Simulation summary

Compound & Space group & System & Method & Remark & Result \\
\hline
CaZn$_{4}$Al$_{2}$ & I4/mmm & (101)-oriented surface, film thickness 8.2 Å & r²SCAN+D3(BJ)-ATM & - & surface energy 1.1 J/m2 \\
BaCaZn & P4/nmm & (110)-oriented surface, film thickness 10.9 Å & DFT (r2SCAN) & - & density of states within about 0.2 eV of the Fermi energy 0.999 states/eV per atom \\
ilmenite-type ZnGeO3 & R-3 & (10-11) surface, 4.1 Å film & DFT (r2SCAN) & - & calculated E$_{g}$^dir 2.960 eV \\
PdAu$_{2}$Sn$_{4}$ & C2/m & (110)-oriented surface, film thickness 3.9 Å & MACE-MPA-0 (machine-learned potential) & - & surface energy 0.5 J/m2 \\
Li$_{3}$NbO$_{4}$ & P2/c & substitutional Zn on the Li site (site 2 of 3), 1/12 substitution & PBEsol+DMFT & - & largest long-lived d-shell local moment in the paramagnetic state 0.847 μB; largest instantaneous d-electron local moment 1.504 μB \\
SrNa$_{2}$S$_{2}$ & P$\bar{3}$m1 & - & DD-r²SCANH & - & calculated band-gap energy 5.0 eV \\
LaY$_{5}$Bi$_{6}$ & C2/m & substitutional Te on the Bi site (site 2 of 2), 1/18 substitution & optB88-vdW & doubtful & density of states within about 0.4 eV of the Fermi energy 0.192 states/eV per atom \\
Ba2IrZnN & P4/mmm & - & optPBE-vdW & - & E$_{form}$ -0.5 eV/atom \\